{"compound": "monoclinic Na3BrI2", "space_group": "Cc, No. 9", "system": "P1 ordered phase, 56% dissimilar pairs", "method": "r2SCAN", "remark": "doubtful: it includes the strain energy of another functional's geometry", "energy relative to the Imm2 order [meV/atom]": -0.590}
{"compound": "monoclinic SnSc2Se2Te2", "space_group": "C2, No. 5", "system": "C2 ordered phase", "method": "LDA", "remark": "doubtful: it includes the strain energy of another functional's geometry", "energy relative to the Imm2 order [meV/atom]": -9.991}
{"compound": "Sr4MgZn3Ge4", "space_group": "Pmm2", "method": "HISS", "remark": "doubtful: it includes the strain energy of another functional's geometry", "energy relative to the Imm2 order [meV/atom]": 0.614}
{"compound": "monoclinic Sn3SSeTe", "space_group": "C2/m, No. 12", "system": "C2 ordered phase, 57% dissimilar pairs", "method": "r2SCAN+rVV10", "remark": "doubtful: it includes the strain energy of another functional's geometry", "energy relative to the Imm2 order [meV/atom]": -7.087}
{"compound": "triclinic SrMg2Ti2O7", "space_group": "P1, No. 1", "method": "rigid-ion Morse (force field)", "remark": "doubtful", "energy relative to the Imm2 order [meV/atom]": 69.98}
{"compound": "Al5N3PAs", "space_group": "C222", "method": "HSE06", "energy relative to the Imm2 order [meV/atom]": -0.474}
{"compound": "Ag3Pd5", "space_group": "Cm", "method": "HSE06", "remark": "doubtful: it includes the strain energy of another functional's geometry", "energy relative to the Imm2 order [meV/atom]": -1.579}
{"compound": "tetragonal CsRbCd2SbAs", "space_group": "P4mm, No. 99", "method": "PET-OMAD-S (machine-learned potential)", "energy relative to the Imm2 order [meV/atom]": 4.805}
{"compound": "orthorhombic CsRbNa2SeS", "space_group": "Pmm2, No. 25", "method": "HSEsol", "remark": "doubtful: it includes the strain energy of another functional's geometry", "energy relative to the Imm2 order [meV/atom]": 1.641}
{"compound": "orthorhombic MgCdHgS3", "space_group": "C2221, No. 20", "method": "r2SCAN+rVV10", "remark": "doubtful: it includes the strain energy of another functional's geometry", "energy relative to the Imm2 order [meV/atom]": -0.425}
{"compound": "monoclinic W2SSe3", "space_group": "Cm, No. 8", "method": "LAK", "remark": "doubtful: it includes the strain energy of another functional's geometry", "energy relative to the Imm2 order [meV/atom]": -1.253}
{"compound": "Ba5Sr3Ca2Zn2", "space_group": "I4mm", "system": "I4mm order with 53% unlike pairs", "method": "HSE06", "remark": "doubtful: it includes the strain energy of another functional's geometry", "energy relative to the Imm2 order [meV/atom]": 12.53}